Q: What does MACE-MPA-0 (machine-learned potential) give for YMgZnAl (F-43m) (at 1.5 GPa)?
A: The volume is 20 Å³ per atom.

Task: estimate the SevenNet-0 (machine-learned potential) result for Cd2Sn3O8 (C2/m) (at 6 GPa).
Answer: volume 13 Å³ per atom